Computed values

[PET-OMAD-S (machine-learned potential)] ordered Mg1.5Zn0.5Au (P4/mmm): G_VRH = 29.81 GPa, isotropic Young's modulus in the Voigt–Reuss–Hill (VRH) scheme = 78.73 GPa, elastic stiffness coefficient c11 = 88.59 GPa, elastic stiffness coefficient c12 = 68.96 GPa, elastic stiffness coefficient c13 = 62.95 GPa, elastic stiffness coefficient c33 = 90.54 GPa
[HSE06 hybrid DFT] ordered Si0.5Ge0.5N (Pmn21): volume = 13.5 Å³/atom
[SevenNet-l3i5 (machine-learned potential)] NbCoMo4 (Cmmm): K_0 = 241 GPa
[r2SCAN meta-GGA] trisodium phosphide (P6/mmm): formation energy per atom = -0.40 eV/atom; vs measured: Na3P (Na3As type, P63/mmc): formation enthalpy = -32 kcal/mol, or -0.347 eV/atom
[PET-OMAD-S (machine-learned potential)] Cd3SnTe4 (I-42m): volume = 36.8 Å³/atom
[PBEsol+DMFT] TaTiN2 (Pmn21): largest paramagnetic-state d-shell local moment at long times = 0.094 μ_B, max. instantaneous d moment = 1.414 μ_B, m*/m_band = 1.085
[DFT (PBEsol)] CsYMgSe3 (Cmcm): formation energy per atom = -1.58 eV/atom
[WC] Y3ZnIn2 (P4/mmm): DOS within ~0.4 eV of E_F = 0.635 states/eV per atom
[DFT (PBEsol)] KRb3SeTe (R3m): G_VRH = 6.01 GPa, isotropic Young's modulus in the Voigt–Reuss–Hill (VRH) scheme = 15.81 GPa, highest Γ-point phonon frequency of the simulation cell = 110.8 cm⁻¹, excess enthalpy over a mechanical mixture of R-3m Rb4SeTe and R-3m K4SeTe = 8.817 meV/atom, Poisson's ratio ν_H in the Hill approximation = 0.315, aggregate compressional wave velocity V_P = 2.676 km s⁻¹
[HSE06 hybrid DFT] Fr4AgAu3S4 (C2/m): calculated band-gap energy = 2.59 eV
[PET-OMAD-S (machine-learned potential)] HfWGaC (P-3m1): G_VRH = 101.8 GPa, isotropic Young's modulus in the Voigt–Reuss–Hill (VRH) scheme = 254.1 GPa, elastic stiffness coefficient c11 = 292.4 GPa, elastic stiffness coefficient c12 = 100.6 GPa, elastic stiffness coefficient c13 = 116.9 GPa, elastic stiffness coefficient c33 = 259.4 GPa
[MACE-MPA-0 (machine-learned potential)] TiPtPd (P4/nmm) (remark: doubtful: the cell is unstable against strain in DFT): elastic stiffness coefficient c11 = 176.3 GPa, elastic stiffness coefficient c12 = 189.6 GPa, elastic stiffness coefficient c13 = 117.6 GPa, elastic stiffness coefficient c33 = 233.6 GPa, elastic stiffness coefficient c44 = 70.15 GPa